Calculated properties

r2SCAN meta-GGA gives Ti4Ta3CrN6 [C2/m] an energy of formation of -1.4 eV per atom. GGA-PBEsol predicts that a (10-11) slab of KRuO3 [#166] (13.4 Å slab) has a density of states within about 0.2 eV of the Fermi level of 0.500 states/eV per atom. PBEsol+DMFT predicts that bismuth replacing antimony (Bi_{Sb}) in Mn2AsSb [#187] (dopant: Bi, 16.7%) has a largest lasting moment of a d shell in the paramagnet of 2.730 μB and a largest instantaneous moment of a d shell of 3.065 μB. rVV10 predicts that Hf3Se4Te2 [#12] (remark: without LO-TO splitting) has a top optical phonon of 197 cm⁻¹. MS-PBEl predicts that a (100) slab of Ag2CdSiTe4 [#121] (6.3 Å slab) has an ionization potential of 5.1 eV. r2SCAN+SOC predicts that a neutral rhodium antisite on the palladium site (Rh_{Pd}) (next to 6 Pd and 6 Rh) in Rh2Pd7 [#162] (27-atom simulation cell, Pd-rich chemical potentials) (remark: doubtful: it includes the strain energy of another functional's geometry) has a defect formation energy of -0.2 eV. rev-vdW-DF2 gives an isolated sheet of Lu2CCl2 [#166] (1-layer-thick film) a cleavage energy of 0.2 J/m². r2SCAN meta-GGA gives a (10-10) slab of GdLa2O3 [#164] (6.1 Å slab) a density of states within about 0.2 eV of the Fermi level of 0.350 states/eV per atom and a spin polarisation near the Fermi level of -2.74 %. r2SCAN meta-GGA predicts that KSO4 [#2] has a shear modulus (Hill average) of 12.09 GPa, a Young's modulus (Hill average) of 30.89 GPa, a Poisson's ratio (Hill average) of 0.278, a longitudinal speed of sound in a polycrystal of 3.963 km/s, a transverse speed of sound in a polycrystal of 2.198 km/s and an elastic Debye temperature of 295.9 K. WC gives a neutral lanthanum-site vacancy (V_{La}) (site 2 of 2) in cubic lanthanum(III) oxide (40-atom simulation cell, La-rich chemical potentials) (remark: doubtful: it includes the strain energy of another functional's geometry) a defect formation energy of 13.2 eV. r2SCAN meta-GGA predicts that Rb3Na6Sb2AsO12 [#23] has an energy of mixing from RbNa2SbO4 and RbNa2AsO4 in the I-42m structure of 3.263 meV/atom. HISS gives a (100) slab of SrAg4Ge2 [#65] (11.0 Å slab) (remark: doubtful) a density of states within about 0.2 eV of the Fermi level of 0.300 states/eV per atom. GGA-PBEsol gives a (110) slab of LaYRhCu [#216] (4.9 Å slab) (remark: doubtful) a density of states within about 0.2 eV of the Fermi level of 0.851 states/eV per atom. HSE06 hybrid DFT gives selenium replacing germanium (Se_{Ge}) (site 2 of 2) in Ag4CdGe2S7 [#9] (sublattice concentration 1/4) a calculated widest gap near the Fermi level of 1.684 eV and a calculated gap between filled and empty levels of 1.684 eV. GGA-PBEsol gives Nb3CoRu2Si3 [#38] a volume of 14 Å³ per atom. MACE-MPA-0 (machine-learned potential) gives a (100) slab of Cu7GaSi2 [#139] (4.0 Å slab) (remark: doubtful: the cells may differ in a second way, such as a distortion that only some of them made, so their differences needn't come from the stated change) a surface energy of 0.9 J/m². r2SCAN meta-GGA predicts that iron replacing chromium (Fe_{Cr}) in hollandite-type KCr4O8 (dopant: Fe, 25%) (remark: doubtful: the run may have ended in a false, metastable or unconverged electronic or spin state) has a mean distance from the doped site to its 6 nearest neighbours of 1.889 Å and a change in volume per atom of -1.503 %. GGA-PBEsol predicts that a neutral bromine-site vacancy (V_{Br}) in KIBr2 [#166] (supercell size: 28 atoms, reference: pure elements) has a defect formation energy of 1.6 eV. optB88-vdW gives niobium replacing zirconium (Nb_{Zr}) in Y3Zr3TaN8 [#166] (sublattice concentration 1/12) a density of states within about 0.4 eV of the Fermi level of 0.172 states/eV per atom. vdW-DF3-opt1 gives a (001) slab of RbAuCdS2 [#54] (10.4 Å slab) an ionization potential of 3.9 eV. r2SCAN meta-GGA predicts that a neutral niobium-site vacancy (V_{Nb}) (site 3 of 5) in HfNb11 [#12] (36 atoms per supercell) has a mean outward shift of the defect site's first shell of neighbours of -0.159 Å and a largest shift of a host atom of 0.199 Å. GGA-PBEsol predicts that a neutral aluminum antisite on the ruthenium site (Al_{Ru}) (site 2 of 3) in Ta2Ru5Al3 [#2] (supercell size: 30 atoms, reference: pure elements) has a defect formation energy of 0.9 eV. DD-PBE0 predicts that germanium replacing aluminum (Ge_{Al}) (site 1 of 2) in Ga2AlAs3 [#146] (sublattice concentration 1/8) has a calculated widest gap near the Fermi level of 0.849 eV and a largest spin moment on one atom of 0.079 μB. r2SCAN meta-GGA predicts that a (101) slab of W3MoCr2 [#123] (5.8 Å slab) has a mean distance to the nearest neighbour of 2.589 Å, a distance between the film's outermost nuclei of 4.973 Å and a shortest distance between two atoms of 2.487 Å.